Computed values

- aniline adsorbed on bare β-Si3N4(10-10), 0.76 intact molecules per nm²: r2SCAN+rVV10 (remark: not checked against measurements; at best metastable, as a reacted form is lower in r2SCAN+rVV10; a bond of the surface opens) adsorption energy, defined as E(adsorbate/surface) − E(surface) − E(free adsorbate) -2.60 eV
- elementary step H2O2_ad → 2 OH_ad on Rh(111) with a Cl precoverage of 6.0 × 10¹⁴ atoms/cm², slab area 1.01 × 10⁻¹⁴ cm² per cell: harmonic transition-state theory on r2SCAN+rVV10//rev-vdW-DF2 (remark: the same calculation in rev-vdW-DF2 missed its lab check on clean surfaces' barriers; the saddle has no imaginary mode on a rigid slab; any barrier to entering the layer is left out; the saddle is mainly another motion than the bond's breaking; the slab's lower magnetic state isn't used) log10 of the reactive sticking coefficient at 300 °C, neglecting site blocking by the layer 0.0
- reaction SiH2Cl2* → SiHCl2* + H* on Si-terminated IrSi(011) (axes b < a < c) precovered with 19.1 Ir per nm², slab area 1.57 × 10⁻¹⁴ cm² per cell: rev-vdW-DF2 (remark: this method missed its lab check on clean surfaces' barriers; an adsorbed state may be short-lived; the saddle is mainly another motion than the bond's breaking) E_a,rev (from separately adsorbed products) 2.08 eV
- non-crystalline SiO2 carrying 4.1 OH per nm² of surface, surface O atom (bonded to Si, and to V of the adsorbate; accepting an H bond from O; 0.6 Å below the adsorbate-free surface's top heavy atom; one of 2 alike) beside the adsorbed product of the step O-H* + O-VOCl2* → (O)2VOCl* + HCl (earlier: VOCl3 binds at O-H and loses Cl as HCl), adsorbate coverage of 0.69 per nm²: PBEsol ΔSCF on r2SCAN+rVV10 geometries (remark: its lab check passed, but had no case like this; one small patch, and a learned potential made the glass; the surface is metastable, as it has a lower form; the product may have lower forms) O 1s core ionization energy (relative to the vacuum level of the surface with no adsorbate, calibrated using one experimental peak) 538.10 eV, O 1s core-level shift with respect to the substrate line -0.06 eV
- amorphous InZnO_x (In/Zn = 5/1), O atom (bonded to 4 In at 2.11 to 2.29 Å), quenched structure 3, no defects: HSE06 on r2SCAN geometries (remark: such values missed their lab check; a learned potential made the glass; the sign means little, as η is near 1) C_Q (e²qQ/h) of ¹⁷O -1.58 MHz
- the reaction SiI2OCH(CH3)2* → SiIOCH(CH3)2* + I* on Si/Ti-terminated Ti5Si3(0001): RPBE//rev-vdW-DF2 (remark: the program warned about an electronic state; the barrier may be far too high, as the path may not begin at the reactant's lowest pose) intrinsic activation energy of the surface step, from the adsorbed reactant 0.53 eV
- Al-adatom (2 × 2) structure of the clean AlN(0001) surface, reaction Si2H6(g) → SiH3* + SiH3* (dissociative adsorption; SiH3 goes to the Al adatom and SiH3 to the Al rest atom) at an adatom and the nearest rest atom (bare Al and bare Al), simulation box cross-sectional area: 1.00 nm2: r2SCAN+rVV10 (remark: this method missed its lab check on barriers; one fragment hasn't reached its own site; the saddle may be that of another motion) forward barrier from the adsorbed state 0.15 eV, ΔE_TS (vs. separated reactants) -0.80 eV
- reaction AlCl3* → AlCl2* + Cl* on Al-terminated RuAl(100) precovered with 11.2 CO per nm², slab area 1.07 × 10⁻¹⁴ cm² per cell: RPBE//rev-vdW-DF2 (remark: the saddle has no imaginary mode on a rigid slab; the layer rearranges into a higher form than its reference, and a lower one may exist; it binds differently on the clean surface; the clean surface's value is doubtful) ΔΔE_TS (covered − clean, each vs. gas phase) 5.24 eV
- pair of B and Sc atoms, each substituting for Ga, at the 180° domain wall on the (21-30) plane of wurtzite GaN, an IDB* broken by a kink at every 2.5 cells, which steps forward by shifting these kinks along, carrying one defect of charge 0 on every 87 Å² of wall, placed at (0.333, 0.667, 0) and (-0.667, -0.333, 0) in the cell of the non-polar parent: HSE06 on r2SCAN+rVV10 geometries (remark: not checked against measurements) defect binding energy at the domain wall, where positive values favour binding 0.348 eV, abs(ΔE) between the two domains 0.000 eV
- Si30B8O72 model of borosilicate glass with four B for every 15 Si, reaction Si-O + HCl → Si-Cl + H-O of one molecule with one Si-O bond, at a typical Si–O–Si linkage of 144°, breaking bond 1.61 Å, target Si bonded to 4 O, leaving O to 2 Si: r2SCAN+rVV10 (remark: this method missed its lab check on reaction energies; the glass is a bond-switching model) reaction free energy (25 °C, 1 bar of each gas) 1.36 eV, reaction free energy (400 °C, 1 bar of each gas) 1.93 eV, reaction free energy (900 °C, 1 bar of each gas) 2.64 eV
- the gas-phase ligand exchange SiF4 + SiH2I2 → SiF3I + SiH2FI: r2SCAN-D4//ωB97X-D3(BJ) (remark: not checked against measurements) heat of reaction ΔH at 298 K 25.8 kJ mol⁻¹
- a free-standing (100) film of 6 cation layers cut from polar orthorhombic (Pca21) HfO2, polar axis c, 1×2 cell, bare, doped with 2 In for Hf and 1 O vacancy per 51 Å² cell, dopants in the middle layers: one-shot HSE06 on r2SCAN+rVV10 orbitals and geometries (remark: not checked against measurements; the doped film is only metastable; the k-mesh can miss a band edge) ionization energy (IE) on the side with the higher vacuum energy 8.44 eV, ionization energy (IE) on the side with the lower vacuum energy 8.07 eV, electron affinity (EA) at the higher-vacuum-level face 3.87 eV, lower-vacuum-level-side electron affinity 3.49 eV, calculated band-gap energy (counting any surface states) 4.6 eV
- amorphous In-Ga-Zn oxide (In:Ga:Zn = 2:1:2), In atom (bonded to 4 O; 3.86 Å from the defect) at an O vacancy holding two H (charge 0; as two H on metals; the missing O was bonded to 3 In and 1 Zn; nearest metals In at 2.0 Å, Zn at 2.1 Å, In at 2.2 Å, In at 2.3 Å and Zn at 3.6 Å): r2SCAN (remark: not checked against measurements; a learned potential made the glass; with the core hole its sign may differ) In 1s binding energy shift in the initial-state approximation, relative to the In mean in the pristine film 0.30 eV, ΔE_B(In 1s, initial state) with respect to the same site in the defect-free cell -0.11 eV
- decomposition of SiHCl3* to SiCl3* + H* over silicon-terminated Mo3Si(110) with preadsorbed carbon (8.9 atoms/nm²), slab area 1.35 × 10⁻¹⁴ cm² per cell: optB88-vdW//rev-vdW-DF2 (remark: not checked against measurements; the surface itself rearranges; an adsorbed state may be short-lived; may include a further rebuilding of the surface) reaction energy at infinite separation of the adsorbed species -1.12 eV
- adsorbate-free Cu(111), C atom (bonded to 4 C; one of 2 alike) of intact adsorbed 2,2,6,6-tetramethyl-3,5-heptanedione (enol), adsorbate coverage of 0.67 per nm²: r2SCAN+rVV10 minimum bond distance r_min(C–C) 1.52 Å, largest bond length d(C–C) 1.54 Å, perpendicular height above the outermost heavy atom of the adsorbate-free substrate 3.9 Å
- non-crystalline In–Ga–Zn oxide with [In]:[Ga]:[Zn] = 5:1:6, O atom (bonded to 1 In and 2 Zn; to 1 In and 3 Zn without the defect; 2.59 Å from the defect) at an O vacancy holding two H (charge 0; as one H on metal and a hydroxyl; the missing O was bonded to 2 In and 1 Ga; nearest metals Ga at 1.9 Å, In at 2.3 Å, In at 2.5 Å, Zn at 3.2 Å and Zn at 3.8 Å): HSE06 on r2SCAN geometries (remark: such values missed their lab check; a learned potential made the glass; it may ionize in a larger cell; the sign means little, as η is near 1) C_Q (e²qQ/h) of ¹⁷O -4.17 MHz